Within r2SCAN+rVV10, a Hf atom (in C7H12HfN; bonded to H, N and 5 C, and to O of the surface) of the adsorbed product of the step O-Hf(C5H5)(NMe2)2* + H2 → O-HfH(C5H5)(NMe2)* + HNMe2 (earlier: HfCp(NMe2)3 binds at O-H and loses NMe2 as HNMe2) on low-cristobalite SiO₂ (101) facet terminated by single silanols at 4.9/nm² (surface coverage 0.61 nm⁻²) (remark: the product may have lower forms) is found to have a Hf–H bond length of 1.83 angstrom, a Hf–N bond length of 2.06 angstrom, a shortest Hf–C bond of 2.47 angstrom, a max. Hf-C bond distance of 2.52 angstrom, a length of the Hf-O bond to the substrate of 1.94 angstrom and a height above the topmost non-hydrogen atom of the adsorbate-free surface of 1.5 angstrom.